The (13$\bar{3}$) surface plane of Mg$_2$ZnS$_3$ (magnesium zinc sulfide) (space group Cc, No. 9) was studied in r²SCAN, where its surface energy equals 0.63 J/m2.
Within r²SCAN+rVV10, the (110) surface plane of Mg$_2$Si$_5$N$_8$ (space group Cc, No. 9) is found to have a surface energy of 2.29 J/m2.
The (01-15) surface of Ta5Ga2C3 (space group R-3m) was studied in r²SCAN, where its surface energy equals 2.32 J/m2.
The (102) surface plane of diphosphorus tetrachloride (P$_2$Cl$_4$) (space group P$\bar{1}$, No. 2) was studied in r²SCAN+rVV10, where its surface energy equals 0.12 J/m2.
The (100) surface plane of strontium disulfide (SrS$_2$) (space group I4/mcm, No. 140) was studied in r²SCAN+rVV10, where its surface energy equals 0.78 J/m2.
The (110) surface plane of tetragonal platinum(II) oxide was studied in r²SCAN+rVV10, where its surface energy equals 1.64 J/m2.
The (1$\bar{1}$0) surface plane of Zr$_{23}$S$_{32}$ (zirconium sulfide) (space group P1, No. 1) was studied in r²SCAN, where its surface energy equals 0.55 J/m2.
The (103) surface plane of silver thioarsenate (Ag$_3$AsS$_4$) (space group I$\bar{4}$2m, No. 121) was studied in r²SCAN (remark: perhaps lowered by a distortion), where its surface energy equals 0.35 J/m2.
The (310) surface of zircon-type ScVO4 (space group I41/amd) was studied in r²SCAN, where its surface energy equals 0.77 J/m2.
Within r²SCAN+U, the (113) surface of BaMn2Fe4O11 (space group Cc) (remark: may be polar) is found to have a surface energy of 1.42 J/m2.
Within r²SCAN+rVV10, the (100) surface plane of HgCo$_2$S$_4$ (mercury cobalt sulfide) (space group Fd$\bar{3}$m, No. 227) (no spin) (remark: may be polar) is found to have a surface energy of 1.01 J/m2.
Within r²SCAN, the (10$\bar{1}$7) surface plane of BaThN$_2$ (barium thorium nitride) (space group R$\bar{3}$m, No. 166) is found to have a surface energy of 0.64 J/m2.
Within PBEsol, the (111) surface plane of Ti-Co-Bi compound TiCoBi (space group F$\bar{4}$3m, No. 216) (no spin) (remark: may be polar) is found to have a surface energy of 1.74 J/m2.
Within r²SCAN, the (20$\bar{2}$1) surface plane of Co-Ni compound CoNi (space group P$\bar{6}$m2, No. 187) is found to have a surface energy of 2.52 J/m2.
The (103) surface plane of Mg-In compound Mg$_7$In$_5$ (space group P4/mmm, No. 123) was studied in r²SCAN, where its surface energy equals 0.66 J/m2.
The (10$\bar{1}$1) surface plane of Ba$_3$Ta$_4$O$_{12}$ (barium tantalum oxide) (space group P$\bar{6}$m2, No. 187) was studied in r²SCAN, where its surface energy equals 0.93 J/m2.
The (20$\bar{2}$1) surface plane of Er-Cu-In compound ErCuIn (space group P$\bar{6}$2m, No. 189) was studied in r²SCAN, where its surface energy equals 1.32 J/m2.
The (101) surface of chalcopyrite CdSnAs2 (space group I-42d) was studied in r²SCAN+rVV10, where its surface energy equals 0.69 J/m2.
Within r²SCAN, the (110) surface plane of Mo$_2$Ca$_2$SrBa$_3$O$_{12}$ (space group P$\bar{4}$m2, No. 115) is found to have a surface energy of 0.97 J/m2.
Within r²SCAN+rVV10, the (110) surface plane of Hg$_3$CdS$_4$ (mercury cadmium sulfide) (space group I$\bar{4}$2m, No. 121) is found to have a surface energy of 0.42 J/m2.
The (20$\bar{2}$1) surface plane of LaRh$_3$PtB (lanthanum rhodium platinum boride) (space group P6/mmm, No. 191) was studied in r²SCAN, where its surface energy equals 1.73 J/m2.
Within r²SCAN+rVV10, the (210) surface of Cs2WS4 (space group Pnma) is found to have a surface energy of 0.25 J/m2.
Within r²SCAN, the (0001) surface plane of Cu$_2$TcI$_6$ (copper technetium iodide) (space group R$\bar{3}$, No. 148) is found to have a surface energy of 0.04 J/m2.
The (100) surface plane of Ti-Cr-Rh compound Ti$_2$CrRh (space group Fm$\bar{3}$m, No. 225) was studied in r²SCAN, where its surface energy equals 2.18 J/m2.
Within r²SCAN, the (001) surface plane of Li$_2$Rb$_2$SiO$_4$ (space group P$\bar{1}$, No. 2) is found to have a surface energy of 0.47 J/m2.
Within r²SCAN, the (11$\bar{2}$2) surface plane of Zr-Zn-Sn compound Zr$_5$ZnSn$_3$ (space group P6$_3$/mcm, No. 193) is found to have a surface energy of 1.61 J/m2.
Within r²SCAN+U, the (010) surface of NiC2O4 (space group P21/c) is found to have a surface energy of 0.38 J/m2.
Within r²SCAN+rVV10, the (111) surface plane of Ag$_2$BeSnSe$_4$ (silver beryllium tin selenide) (space group I$\bar{4}$2m, No. 121) (remark: may be polar) is found to have a surface energy of 0.51 J/m2.
Within r²SCAN, the (103) surface of Ba2CaO3 (space group Fddd) is found to have a surface energy of 0.46 J/m2.
The (001) surface plane of aluminium iodide (AlI$_3$) (space group C2/m, No. 12) was studied in r²SCAN, where its surface energy equals 0.03 J/m2.
Within r²SCAN, the (101) surface plane of Cu$_2$VO$_5$ (copper vanadium oxide) (space group Pnnm, No. 58) is found to have a surface energy of 0.47 J/m2.
Within r²SCAN, the (100) surface plane of AlTiNbO$_6$ (aluminum titanium niobium oxide) (space group Pc, No. 7) is found to have a surface energy of 1.16 J/m2.